DFT results

BaTi3O6 (P4/mmm, no. 123); GGA-PBE; E_f: -2.66 eV per atom
corrosive sublimate, free-standing 2D crystal; r²SCAN; E_f: -0.79 eV per atom
IrCu2 (P-3m1, no. 164); r²SCAN (remark: doubtful: it includes the strain energy of another functional's geometry); E_f: 0.06 eV per atom
ordered PbS0.5Se0.5 (R-3m, no. 166); LDA (remark: doubtful: it includes the strain energy of another functional's geometry); E_f: -0.55 eV per atom
Co3Cu (P4/mmm, no. 123); LDA (remark: doubtful: it includes the strain energy of another functional's geometry); E_f: 0.11 eV per atom
Pt4S3Se3Te2 (Pm, no. 6); PET-OMat-S (machine-learned potential) (remark: doubtful: it includes the strain energy of another functional's geometry); E_f: -0.34 eV per atom
ZrSiO4 (P321); GGA-PBE; E_f: -2.92 eV per atom; vs experiment: ZrSiO4 (phase not stated): formation enthalpy -2033.4 kJ/mol (298 K)
Mg8Mn2Zn3C4 (Cmmm, no. 65); GGA-PBE; E_f: 0.42 eV per atom
YScB2N4 (P4/mmm, no. 123); PET-OMAD-S (machine-learned potential); E_f: 0.04 eV per atom
Y3Fe4Sn4 (Immm); GGA-PBE; E_f: -0.30 eV per atom
ordered ReS1.25Se0.75 (P3m1, no. 156); LDA (remark: doubtful: it includes the strain energy of another functional's geometry); E_f: -0.42 eV per atom
ordered Si0.5Ge0.25Sn0.25 (R3m, no. 160); r²SCAN; E_f: 0.13 eV per atom
BaZrSi2 (Amm2, no. 38); LDA+SOC (remark: doubtful: it includes the strain energy of another functional's geometry); E_f: -0.45 eV per atom
SbSeS (C2/m); PET-OMat-S+D3(BJ) (machine-learned potential); E_f: -0.27 eV per atom
CrVO3 (R3c, no. 161); rev-vdW-DF2 (remark: doubtful: it includes the strain energy of another functional's geometry); E_f: -2.22 eV per atom
Li2AgSn (F-43m); GGA-PBEsol; E_f: -0.41 eV per atom